Al2 Ga1 In1 Se3 Te1 in Cm, monoclinic, two-dimensional (2D) nanosheet, 2L
functional: HSE06@PBE
remark: doubtful
electron affinity: 3.9 eV